Compound; Case; Method; Remark; Result
amorphous InGaZnO4 of low density (4.75 g/cm³); "O atom (bonded to 2 In and 2 Zn; 3.23 Å from the defect) at an O vacancy (charge 0; the missing O was bonded to 3 In and 1 Ga; nearest metals In at 2.0 Å, Ga at 2.0 Å, In at 2.2 Å, In at 2.5 Å and Zn at 3.5 Å)"; HSE06 on r2SCAN geometries; "such values missed their lab check; a learned potential made the glass; the sign means little, as η is near 1"; oxygen-17 quadrupolar coupling C_Q -2.09 MHz
amorphous InGaZnO_x (In/Ga/Zn molar ratio 1/4/1); "O atom (bonded to 3 Ga; 3.88 Å from the defect) (the higher in coupling of 2 such) at interstitial H (charge +1; as a hydroxyl; nearest metals In at 2.4 Å, Ga at 2.5 Å, Ga at 2.6 Å, Ga at 2.8 Å and Ga at 3.0 Å)"; HSE06 on r2SCAN geometries; "such values missed their lab check; a learned potential made the glass"; oxygen-17 quadrupolar coupling C_Q 5.20 MHz
a-InGaO (In:Ga = 1:2); "O atom (bonded to 3 Ga; 3.81 Å from the defect) (the lower in coupling of 2 such) at an O vacancy holding two H (charge 0; as two H on metals; the missing O was bonded to 4 Ga; nearest metals Ga at 1.6 Å, Ga at 2.1 Å, Ga at 2.3 Å, Ga at 2.3 Å and Ga at 3.2 Å)"; LAK on r2SCAN geometries; "such values missed their lab check; a learned potential made the glass"; oxygen-17 quadrupolar coupling C_Q 5.15 MHz
amorphous InGaZnO_x (In/Ga/Zn molar ratio 1/3/2); "O atom (bonded to 1 In, 1 Ga and 2 Zn; 2.59 Å from the defect) at an O vacancy holding one H (charge +1; as H on metal; the missing O was bonded to 1 In and 2 Ga; nearest metals Ga at 1.9 Å, Ga at 1.9 Å, In at 2.7 Å, Zn at 3.4 Å and In at 3.5 Å)"; LAK on r2SCAN geometries; "such values missed their lab check; a learned potential made the glass"; oxygen-17 quadrupolar coupling C_Q 2.25 MHz
amorphous In-Ga-Zn oxide (In:Ga:Zn = 1:1:2); "O atom (bonded to 2 In and 3 Zn; to 2 In and 2 Zn without the defect; 3.31 Å from the defect) at interstitial H (charge +1; as a hydroxyl; nearest metals Zn at 2.2 Å, Zn at 2.4 Å, Zn at 2.5 Å, Ga at 2.5 Å and In at 2.7 Å)"; r2SCAN meta-GGA; "such values missed their lab check; a learned potential made the glass"; "oxygen-17 quadrupolar coupling C_Q 1.82 MHz; quadrupolar asymmetry 0.76"
amorphous InGaZnO_x (In/Ga/Zn molar ratio 3/1/2); "O atom (bonded to 2 In and 1 Ga; 3.98 Å from the defect) at interstitial H (charge -1; as a hydroxyl; nearest metals Zn at 2.3 Å, Ga at 2.4 Å, Zn at 2.7 Å, In at 2.8 Å and Ga at 2.8 Å)"; r2SCAN meta-GGA; "such values missed their lab check; a learned potential made the glass; it may ionize in a larger cell; metals trap two of the electrons, and in HSE06 such forms are almost never as stable as charge +1; includes a lasting rearrangement of the glass"; "oxygen-17 quadrupolar coupling C_Q 5.68 MHz; quadrupolar asymmetry 0.40"
amorphous InGaZnO_x (In/Ga/Zn molar ratio 2/1/2); "O atom (bonded to 2 In and 1 Zn; 3.67 Å from the defect) at interstitial H (charge -1; as a hydroxyl; nearest metals Zn at 2.3 Å, Zn at 2.4 Å, In at 2.5 Å, In at 2.7 Å and In at 3.3 Å)"; HSE06 on r2SCAN geometries; "such values missed their lab check; a learned potential made the glass; metals trap two of the electrons, and in HSE06 such forms are almost never as stable as charge +1; includes a lasting rearrangement of the glass"; oxygen-17 quadrupolar coupling C_Q 3.72 MHz
amorphous Ga2O3; O atom (bonded to 3 Ga at 1.82 to 1.93 Å), defect-free, quenched sample 2; r2SCAN with semicore states; "such values missed their lab check; a learned potential made the glass"; oxygen-17 quadrupolar coupling C_Q 6.46 MHz